{"compound": "Fe2Co3Al5", "space_group": "R-3m", "method": "r2SCAN meta-GGA", "volume [Å^3/atom]": 11.4}